compound, symmetry, system, functional, remark, IP [eV]
SrIn2I4(100) surface, C2/m, 6.1 Å film, PBEsol+D3(BJ), -, 5.76
H3OBr, -, "neutral vacant H site (Va_H) in a sheet, 35-atom cell", r²SCAN+D3(BJ)-ATM, doubtful, 7.61
CsCaMnCl6(100) surface, C2, 3.5 Å film, HSE06, -, 7.79
KYO2, P63/mmc, "(11-20) surface, 8.6 Å film", PBEsol, -, 3.09
CdSn4Te5, I4/mmm, "(100) surface, 8.8 Å film", BEEF-vdW, -, 4.73
Rb2NaRuF6(110) surface, Fm-3m, 6.0 Å film, r2SCAN, -, 4.23
diindium trisulfide (In2S3), Cm, "sheet, 1 layer", rVV10, doubtful, 6.76
Sr3SeTe2(001) surface, Immm, 6.9 Å film, r2SCAN, -, 4.11
Rb2P2MnS6(010) surface, P2_1/c, 12.2 Å film, HSE06, -, 5.14
Ga3Al2NP4(010) surface, Cm, 7.5 Å film, rMS-RPBEl, -, 5.55
RbCdInCl6, P312, "(11-20) surface, 10.0 Å film", HSE06, -, 8.33
InAlS3, C2/m, "sheet, 2 layers", r²SCAN+D3(BJ)-ATM, -, 7.12
Nb2Te3, P21/m, "(110) surface, 9.5 Å film", r²SCAN+D3(BJ)-ATM, -, 3.87
K2Na2ThO4(001) surface, C2/m, 7.1 Å film, r²SCAN+D3(BJ)-ATM, -, 2.76
MgCd3SeTe3(11-20) surface, P3m1, 4.5 Å film, PBEsol, -, 5.75
ordered Mg0.5Hg0.5Se(100) surface, Pna2_1, 14.8 Å film, PBEsol, -, 5.80
NaPSe3(100) surface, P-1, 11.8 Å film, HSE06, -, 6.24
CsSnFBr2(010) surface, P2_1/m, 13.1 Å film, HSE06, "doubtful: the cells may differ in a second way, such as a distortion that only some of them made, so their differences needn't come from the stated change", 5.96
La3NPSb(010) surface, P2_1/m, 12.9 Å film, AM05, -, 2.62
YFBr2, -, sheet, LDA, -, 7.44
KAuC2(110) surface, P4/mmm, 14.9 Å film, HSE12, -, 5.78
La3CuO6, -, "(110) film, about 10 Å thick (on the ordered crystal's own axes)", LDA, -, 5.49
ordered Mg0.5Hg0.5S(010) surface, Cm, 6.2 Å film, PBEsol+D3, -, 5.92
beta1-potassium hexafluorouranate(IV), -, "(10-10) facet, 5.7 Å film", r2SCAN, -, 3.34